First-principles data

## MnFe5Pt6 [Cmmm]
r2SCAN results
remark: not the ground state
formation energy: -0.38 eV per atom

## cadmium diarsenide [Pna21]
r2SCAN results
formation energy: -0.15 eV per atom
observed: CdAs2 (tetragonal, I4122): formation enthalpy = -17.5 kJ/mol (298 K)